DFT results

With r2SCAN meta-GGA, we obtain for Mg₂O(SO₄) (space group C2/m, monoclinic) a cell volume per atom of 13 A^3/atom.

With r2SCAN+U, we obtain for Sr2NiWO6 (space group I4/m) a calculated density of 6.94 g/cm3 and a signed distance to the hull of all other phases (positive above) of -33 meV per atom. Experimentally, Sr2NiWO6 (tetragonal double perovskite, I4/m) has a density of 6.97 g/cm³ (powder, nanostructure, 292 K, X-ray density, nanocrystalline, 49 nm crystallites, XRD Rietveld refinement).

Calculations on Cu₂HgSnSe₃S (space group Cm, monoclinic) with PBEsol with ACBN0's U's yield a bandgap calculated with ACBN0 of 0.00 eV.

Calculations on CaCu5-type SrCu5 (space group P6/mmm) with r2SCAN meta-GGA yield a G of 35 GPa and a Young modulus of 93 GPa.

With derived from HSE06, and from the study of doping limits (r2SCAN, against HSE06's band edges), we obtain for Ba₃Ti₂O₇ (space group Fmm2, orthorhombic) an energy difference between the n-type and p-type doping limits of 3.56 eV.

Calculations on the LiCa₃RuO₆ (101̄1) surface (space group R3̄c, rhombohedral) with r2SCAN meta-GGA (remark: may be polar) yield a surface energy of 1.3 J/m2.

Calculations on the ordered Mg₀.₇₅Cd₀.₂₅S (1 1 0) surface (space group P4̄3m, cubic) with r2SCAN meta-GGA yield a surface energy of 0.6 J/m2.

Calculations on Zn₂Al₂O₅ (space group R3m, rhombohedral) with an optimally tuned hybrid (PBE-based, with a spin-orbit correction) yield a min. direct gap minus Eg (optimally tuned hybrid DFT) of 0.00 eV.

With r2SCAN+rVV10, we obtain for KTlO (space group C2/m) a calculated density of 6.32 g/cm3, a signed distance to the hull of all other phases (positive above) of -95 meV per atom and a cohesive energy (E_coh) of 3.17 eV/atom.

Calculations on Ca2NiTeO6 (space group P21/c) with r2SCAN meta-GGA yield a formation energy per atom of -2.2 eV/atom.

With G₀W₀@r2SCAN (with r2SCAN's spin-orbit coupling added), we obtain for Sr₃LaNb₃O₁₂ (space group R3, rhombohedral) a calculated Eg^dir (G0W0+SOC) of 5.28 eV and a lowest direct bandgap relative to the fundamental bandgap (one-shot GW with spin-orbit interaction) of 0.19 eV.

With r2SCAN meta-GGA, we obtain for BaZn₂O₃ (space group Immm, orthorhombic) a calculated density of 6.57 g/cm3, a signed distance to the hull of all other phases (positive above) of 23 meV per atom and a cohesive energy (E_coh) of 4.26 eV/atom.

Calculations on LiAg₇B₂₄O₄₀ (space group P1, triclinic) with r2SCANh yield a cell volume per atom of 9 A^3/atom.

With r2SCAN meta-GGA, we obtain for MoMn₂B₄ (space group Immm, orthorhombic) a bulk elastic modulus of 261 GPa.

Calculations on stannite CuZn2InS4 (space group I-42m) with r2SCAN, without spin-orbit coupling, over all directions yield an electron effective mass m* of 0.18 m0.

With r2SCAN meta-GGA, we obtain for a neutral O vacancy (V_O) in LaNiO₃ (space group Pnma, orthorhombic) (under oxygen-rich conditions) a formation energy of 2.4 eV.